We ran r²SCAN on a (202̄1) slab of Se1 Ti1 (P6̄m2, #187) and found that its surface energy is 1.33 J/m2. We ran r²SCAN+rVV10 on Ba2 Ga1 Li1 S4 (P2₁/m, #11) and found that its density is 4.03 g/cm³, its energy above competing phases is -8 meV/atom and its cohesive energy is 4.53 eV/atom. When Ru1 Si2 (Cmce, #64) (temperature: 300) is calculated with Boltzmann equation in PET-MAD, on a structure that the potential relaxed and DFT didn't, the share of the lattice thermal conductivity that is tunnelling between modes at 300 K by the Boltzmann equation in a learned potential is 3.49 %, the share of the heat-carrying phonons' scattering that is by four-phonon collisions at 300 K by the Boltzmann equation in a learned potential is 2.7 %, the free path beyond which half of the heat is carried at 300 K by the Boltzmann equation in a learned potential is 49.7 nm, the lattice thermal conductivity along a at 300 K by the Boltzmann equation in a learned potential is 14.56 W/(m K), the lattice thermal conductivity along b at 300 K by the Boltzmann equation in a learned potential is 14.10 W/(m K) and the lattice thermal conductivity along c at 300 K by the Boltzmann equation in a learned potential is 14.25 W/(m K). When Mn2Fe3Ga3 (Cm) is calculated with r²SCAN, the calculated band gap is 0.00 eV.